{"compound": "Ba₄Hf₃O₁₀ member of the Ruddlesden-Popper homologous series", "system": "epitaxial (001) film at +2% misfit strain, I4/mmm symmetry, axes referred to the undistorted Ruddlesden-Popper cell, a ≤ b", "method": "r2SCAN+rVV10", "remark": "this method missed its lab check; functionals give different space groups; r2SCAN+rVV10 missed a lab check of how strain shifts anatase's soft mode", "soft-mode frequency (E ∥ a) [cm⁻¹]": 98, "frequency of the soft mode polarized along b [cm⁻¹]": 98, "soft-mode frequency ω_s in the c direction [cm⁻¹]": 118, "ratio of the soft-mode dielectric strength to the ionic permittivity along a": 0.53, "fraction of the b-axis ionic permittivity due to the soft mode": 0.53, "proportion of the ionic dielectric response along c arising from the soft phonon": 0.14}
{"compound": "transfer of CH₃ from adsorbed Si(CH₃)₃(OC(CH₃)(CHC(CH₃)(O))) to the Co(0001) surface to leave adsorbed Si(CH₃)₂(OC(CH₃)(CHC(CH₃)(O)))", "method": "harmonic transition-state theory on r2SCAN+rVV10//rev-vdW-DF2", "remark": "the same calculation in rev-vdW-DF2 missed its lab check on barriers; DFT didn't follow the whole path", "log10 of the rate constant of the forward reaction in s⁻¹ at 200 °C": -0.9, "log10 of the rate constant of the forward reaction in s⁻¹ at 300 °C": 1.3, "log10 of the rate constant of the forward reaction in s⁻¹ at 400 °C": 2.9, "log10 of the fraction of gas-phase collisions with the surface that lead to reaction at 300 °C": -0.1}
{"compound": "a-InGaZnO (In:Ga:Zn = 1:3:6)", "system": "O atom (neighbours Zn at 2.04 Å (which has 5 O), Zn at 2.07 Å (4 O), In at 2.08 Å (5 O), Zn at 2.15 Å (4 O); 2.41 Å from the defect) at an O vacancy (charge +2; the missing O was bonded to 1 In and 3 Zn; nearest metals Zn at 2.2 Å, Zn at 2.2 Å, Zn at 2.3 Å, In at 2.4 Å and Zn at 3.0 Å)", "method": "HSE06 ΔSCF on r2SCAN geometries", "remark": "not checked against measurements; a learned potential made the glass; includes a lasting rearrangement of the glass; without the cell's charged background, about 0.2 eV higher per unit of positive charge", "O 1s chemical shift in binding energy, referenced to the average of all O sites in the defect-free film [eV]": 0.03}
{"compound": "the reaction Ti(CH3)Cl3* → Ti(CH3)Cl2* + Cl* on Al-terminated Al3Ti(110)", "method": "harmonic transition-state theory on r2SCAN+rVV10//rev-vdW-DF2", "remark": "the same calculation in rev-vdW-DF2 missed its lab check on barriers", "log10 of the rate constant of the forward reaction in s⁻¹ at 200 °C": 7.1, "log10 of the rate constant of the forward reaction in s⁻¹ at 300 °C": 8.2, "log10 of the rate constant of the forward reaction in s⁻¹ at 400 °C": 9.0, "log10 of the fraction of gas-phase collisions with the surface that lead to reaction at 300 °C": 0.0}
{"compound": "the gas-phase reaction Al(Me-amd)(CH3)2 → Al(CH3)3 + CH3NCNCH3", "system": "Me-amd: N,N'-dimethylacetamidinate", "method": "PBE0-D3(BJ)", "remark": "the same calculation in ωB97M-V missed its lab check on main-group barriers; the saddle lies below the separated products; a bond opens before this saddle, over an unknown barrier", "activation entropy at 298 K and 1 bar (one step) [J/(mol K)]": 16}
{"compound": "a-In-Zn-O (cation ratio In:Zn = 2:1)", "system": "O atom (neighbours Zn at 1.98 Å (which has 4 O), In at 2.16 Å (6 O), In at 2.19 Å (6 O), In at 2.30 Å (6 O)), pristine, quenched model 6, 1 eV broadening, energies calibrated against the measured ZnO peak", "method": "LAK with a full core hole on r2SCAN geometries", "remark": "such values missed their lab check; a learned potential made the glass", "O K-edge absorption threshold (taken at a cross-section of 0.25 Mb) [eV]": 531.71, "intensity-weighted mean energy of the O K-edge absorption (528–548 eV) [eV]": 538.18, "1st peak energy in O K-XANES (of 4 peaks) [eV]": 533.6, "O K-edge NEXAFS peak energy (2nd peak out of 4) [eV]": 536.8, "O K-edge photoabsorption peak location (no. 3 of 4) [eV]": 539.6, "energy position of peak 4 of 4 in the O K-edge X-ray absorption near-edge structure [eV]": 545.1}
{"compound": "zinc-blende GaP", "space_group": "F-43m", "system": "Re on Ga's site", "method": "DD-RSH-CAM", "nearest-neighbour Re–P distance, charge state +1 [angstrom]": 2.29, "off-center displacement of Re (charge state +1) [angstrom]": 0.05, "nearest-neighbour Re–P distance, charge state 0 [angstrom]": 2.28, "off-center displacement of Re (charge state 0) [angstrom]": 0.03, "nearest-neighbour Re–P distance, charge state -1 [angstrom]": 2.27, "off-center displacement of Re (charge state -1) [angstrom]": 0.09}
{"compound": "(2×2)-O/Ru(0001) (0.25 ML, hcp hollow)", "system": "C atom (bonded to 3 H and C; one of 3 alike) of intact adsorbed (2,4-dimethylpentadienyl)(ethylcyclopentadienyl)ruthenium, adsorbate coverage of 0.99 per nm²", "method": "RPBE ΔSCF on r2SCAN+rVV10 geometries", "remark": "not checked against measurements; the hole is probably overscreened in this small cell", "core-level C 1s binding-energy shift (relative to C bonded to 3 H and C in gaseous Ru(EtCp)(dmpd), C-C 1.50 Å, after adding the adsorbate-free surface's work function) [eV]": -0.26}
{"compound": "H interstitial in amorphous In-Si-O (In:Si = 14:1)", "system": "E_F at CBM, ½H₂ as reference state, 152-atom structure no. 2", "method": "DFT-r2SCAN", "remark": "a learned potential made the glass; the activation energy is too high, to judge by measurements on In-Ga-Zn oxides", "formation plus migration energy for long-range diffusion, from the lowest-energy site, charge state +1 [eV]": -0.36}
{"compound": "Al_Mo substitution at the coincidence-site-lattice interface between tetragonal MoSi₂(110) and a graphene bilayer", "system": "1 solute atom/0.71 nm², supercell matching 4:13 surface cells, rotation θ = 13.9°, ε(graphene) = 2.1%, 1.8%", "method": "RPBE+D4", "remark": "the same calculation in r2SCAN missed its lab check; an idealized interface, with no sites tried inside the graphene", "Rice-Wang ΔW_sep per solute, solute retained on the cleaved MoSi₂ surface (< 0 embrittling) [eV]": -0.24}
{"compound": "ordered Hf₀.₅Zr₀.₅O₂", "space_group": "Pc", "system": "Ta(Hf)–Ga(Hf) pair, polar orthorhombic phase, Hf and Zr in alternate (001) planes, charge -1, spin 1/2, about C1 symmetry, nucleus: Ta with 7 O at 1.98 to 2.33 Å, part of the defect and with the most spin", "method": "DD-PBE0 on HSE06 geometries", "Voronoi atomic spin population ρ [electrons]": 0.680}
{"compound": "H interstitial near the interface of SiO₂ on the (0001) and (000-1) faces of 4H-SiC, model 3", "system": "0.1 Å into the amorphous SiO2 from interface 2, the C face, (000-1), of 4H-SiC against SiO2, bonded to 1 C at charge +1, bonded to 1 Si at charge -1", "method": "HISS", "remark": "one site in one model; a metastable level in HSE06; the same calculation in HSE06 missed its lab check", "Fermi level above the 4H-SiC VBM at which charge states +1 and 0 have equal formation energy [eV]": 3.32}
{"compound": "beta-Si₃N₄", "space_group": "P6₃/m", "system": "Mg(Si)–Hf(Si) pair, charge -1, spin 1/2, about Cs symmetry, nucleus: Si with 4 N at 1.64 to 1.77 Å, 3.43 Å from the atom with the most spin, mean of 2 alike", "method": "r2SCAN on HSE06 geometries", "Voronoi atomic spin population ρ [electrons]": 0.001}
{"compound": "oxygen-vacancy–hydrogen complex near the interface of m-HfO₂(001) grown on a-SiO₂", "system": "at a depth of 2.5 Å in monoclinic HfO₂ from interface 1", "method": "DFT-HSE06", "remark": "one site in one model; includes a wider rearrangement of the stack; not checked against measurements", "binding energy (positive if bound) relative to interstitial H 4.7 Å into the monoclinic HfO2 (Fermi level at the CBM of monoclinic HfO2) [eV]": 0.36}
{"compound": "excess chlorine atom in a-Ta₄N", "system": "in one cell, at the most stable site, with nearby atoms Ta 2.42, Ta 2.48, Ta 2.48, Ta 2.49, Ta 2.63, N 2.70, Ta 2.74 Å away, without zero-point energy", "method": "RPBE on rescaled r2SCAN geometries", "remark": "not checked against measurements; a most stable site has a host atom moved to another place, and a lower one may have been missed; a learned potential made the glass", "energy change per atom on dissolving from Cl₂ gas into the most stable site [eV]": -0.03}
{"compound": "Ta(110) whose terrace holds 3.3 Cl atoms per nm²", "system": "etch step *TaOCl + *Cl → TaOCl2(g) (the Ta is an adatom, and takes Cl from the terrace), periodic surface cell, 1.23 nm² in area", "method": "transition-state theory on RPBE//r2SCAN+rVV10", "remark": "not checked against measurements; a higher saddle may lie on the way; the products lie above the transition state", "log10 of the rate constant of the barrier-crossing step at 25 °C, with k in s⁻¹": -5.3, "log10 of the rate constant of the barrier-crossing step at 250 °C, with k in s⁻¹": 2.4, "log10 of the rate constant of the barrier-crossing step at 600 °C, with k in s⁻¹": 6.5}
{"compound": "bare m-HfO₂(-111) surface", "system": "C atom (bonded to 2 F and C, and to Hf of the surface) of intact adsorbed hexafluorobutadiene, adsorbate coverage of 0.76 per nm²", "method": "PBEsol ΔSCF on r2SCAN+rVV10 geometries", "remark": "not checked against measurements; at best metastable, as a reacted form is lower", "C 1s core-level shift with respect to C bound to 2 F and another C in gaseous C₄F₆ [eV]": -2.77}
{"compound": "zero-bias (short-circuit) wurtzite GaN(0001) capacitor with two SrO-terminated SrNbO₃(001) contacts", "system": "single-domain ferroelectric 8 cation planes thick, misfit taken up by straining cubic perovskite SrNbO₃, abrupt interfaces", "method": "r2SCAN+rVV10", "remark": "not checked against measurements; an electrode reconstructed; carriers spilled into the film in r2SCAN+rVV10, so barriers and fields reflect a pinned band edge, not the interface", "zero-field P_z of the mid-film structure (layered hexagonal reference) [μC cm⁻²]": 126.0, "electric displacement at the centre of the film [μC cm⁻²]": 118.0}
{"compound": "H at an interstitial site in a-Ga₂O₃", "system": "number of atoms: 180, sample index: 5", "method": "DD-PBE0 + transition-state theory with r2SCAN prefactors", "remark": "a learned potential made the glass; the activation energy is too high, to judge by measurements", "common logarithm of the defect's effective diffusion coefficient in cm² s⁻¹, 100 °C, E_F = E_C, trapping at charge -1 included": -38.6, "common logarithm of the defect's effective diffusion coefficient in cm² s⁻¹, 200 °C, E_F = E_C, trapping at charge -1 included": -30.6, "common logarithm of the defect's effective diffusion coefficient in cm² s⁻¹, 300 °C, E_F = E_C, trapping at charge -1 included": -25.5, "common logarithm of the defect's effective diffusion coefficient in cm² s⁻¹, 400 °C, E_F = E_C, trapping at charge -1 included": -21.9}
{"compound": "polar o-Hf₀.₇₅Zr₀.₂₅O₂ with 12.5% of the cations replaced by Sc and 3.12% of the O sites left vacant as compensation", "system": "σ = 0, Hf₂₁Zr₇Sc₄O₆₂ SQS (one configuration), homogeneous P reversal through P4_2/nmc", "method": "DFT (LDA)", "remark": "the same calculation in r2SCAN+rVV10 missed its lab check; real films switch at far lower fields", "forward-switching intrinsic E_c, from the steepest gradient of the energy–polarization path [MV/cm]": 6.9, "ideal coercive field from the steepest point of the switching energy profile, backward [MV/cm]": 4.4}
{"compound": "amorphous SiO2 on amorphous InGaZnO4", "system": "In atom (bonded to 4 O at 2.02 to 2.19 Å and 1 N at 2.28 Å; bonded to the added N; 0.1 Å into the amorphous InGaZnO4 from the interface) at an O vacancy with added N (charge +1; 0.3 Å into the amorphous InGaZnO4 from the interface) in a stack", "method": "PBEsol ΔSCF on HSE06 geometries", "remark": "atoms' shifts narrowly missed their lab check; one small model of the interface; includes a wider rearrangement of the stack", "defect-induced shift in the In 3d binding energy of the same atom [eV]": 0.10, "contribution of initial-state effects to the indium 3d XPS shift compared with the same atom without the defect [eV]": 0.28, "final-state component of the In 3d CLS vs. the same atom in the defect-free cell [eV]": -0.18}
{"compound": "MoCp2H2/N₂H₄ thermal ALD process for Mo on Mo(110)", "system": "doses: 10 Pa for 2 s then 100 Pa for 10 s, with 5 s purges", "method": "a mean-field microkinetic model on optB88-vdW//rev-vdW-DF2 (worse than guessing on published processes)", "remark": "this model missed its lab check; the precursor already loosens a ligand as it lands; the model has no sink for the precursor's carbon, so any that stays limits growth; saturation is unsure, as dense layers rebuild the surface; no growth of Mo, with solid C favoured; that may be false, as this functional puts deposition too far uphill; not yet steady", "net number of Mo atoms deposited per unit area per cycle at 300 °C [atoms/nm²]": 0.020}
{"compound": "N_O near the a-Al₂O₃/a-InGa₃Zn₂O₈ interface", "system": "6.3 Å from interface 1 in a-InGa₃Zn₂O₈, coordinated by 1 Ga, 2 In and 1 Zn", "method": "HISS", "remark": "one site in one model; includes a wider rearrangement of the stack; not converged with the cell's size; an unsure charge correction; the same calculation in HSE06 missed its lab check", "thermodynamic transition level ε(+5/+3) relative to the valence band maximum of amorphous InGa₃Zn₂O₈ [eV]": 2.72}
{"compound": "reaction 3 Al(C2H5)3(g) + Ni(CH2CHCH2)2(g) → NiAl(s) + 2 Al(CH2CHCH2)(C2H5)2(g) + 5 C2H4(g) + 5/2 H2(g)", "method": "ωB97M(2) with measured sublimation enthalpies and rev-vdW-DF2's formation energy of the solid", "remark": "the same calculation in ωB97M-V missed its lab check", "change in enthalpy on reaction, ΔH, at 298 K [eV]": 3.18}